{"formula": "BaRh3Pb5", "sg": "P6/mmm", "xc": "r²SCAN", "calculated band gap [eV]": 0.00}